Computed values

r2SCAN+U+rVV10 predicts that tetragonal Cl4 F1 K2 Ti1 in P4/mmm has a formation energy of -2.42 eV/atom.
r²SCAN predicts that KNd(SO4)2 in P21/c has a formation energy of -2.27 eV/atom.
r²SCAN predicts that monoclinic In1 Li2 S4 Y1 in P2/m has a formation energy of -1.59 eV/atom.
r²SCAN gives tetragonal Al3 Co2 Fe1 in P4/mmm a formation energy of -0.43 eV/atom.
r²SCAN predicts that monoclinic Fe1 Pt1 Sb4 in P2/m has a formation energy of -0.22 eV/atom.
r2SCAN+rVV10 predicts that PaI5Br in Imm2 has a formation energy of -0.87 eV/atom.
r²SCAN gives triclinic Fe1 O8 Pu1 Tl2 in P$\bar{1}$ a formation energy of -1.47 eV/atom.
r2SCAN+rVV10 predicts that triclinic C$_7$H$_{12}$O$_4$ in P$\bar{1}$ has a formation energy of -0.50 eV/atom.
r²SCAN gives Zr3NbPd12 in P4/mmm a formation energy of -0.68 eV/atom.
r²SCAN predicts that LaRu2C2 in Fddd has a formation energy of -0.20 eV/atom.
r²SCAN gives tetragonal Pd9 Sn2 Zr1 in P4/mmm a formation energy of -0.62 eV/atom.
r²SCAN gives monoclinic Hf1 K2 S6 Sc2 in C2/m a formation energy of -2.01 eV/atom.
r²SCAN predicts that monoclinic Ac2 C2 N4 O1 in C2/c has a formation energy of -1.48 eV/atom.
r²SCAN gives monoclinic Ag3 Br2 F6 Os1 in C2/m a formation energy of -1.39 eV/atom.
r²SCAN gives cubic Ga1 Mg1 Rh2 in Fm$\bar{3}$m a formation energy of -0.73 eV/atom.
r2SCAN+rVV10 predicts that orthorhombic C$_5$H$_7$O$_2$Tl (thallium(I) acetylacetonate) in Iba2 has a formation energy of -0.36 eV/atom.
Measurements on SrSeO4 (P21/c) find a formation enthalpy of -1143 kJ/mol (298 K). r²SCAN predicts that tetragonal SrSeO$_4$ (strontium selenate) in I4$_1$/a has a formation energy of -1.85 eV/atom.
r²SCAN gives orthorhombic Au1 Ca5 in Pnma a formation energy of -0.33 eV/atom.
r²SCAN predicts that Ba2PaNpO6 in Fm-3m has a formation energy of -3.42 eV/atom.
r²SCAN gives orthorhombic Hf2 Pd1 Pt3 in Pmc2$_1$ a formation energy of -1.07 eV/atom.
r²SCAN gives hexagonal Rh3 Sb1 in P6$_3$/mmc a formation energy of -0.22 eV/atom.
r²SCAN gives Fe3PtAs8 in P2/m a formation energy of -0.21 eV/atom.
r²SCAN gives ScIr2Sn2 in Pmmn a formation energy of -0.66 eV/atom.
r²SCAN predicts that Nb4Rh5As5 in I-4 has a formation energy of -0.65 eV/atom.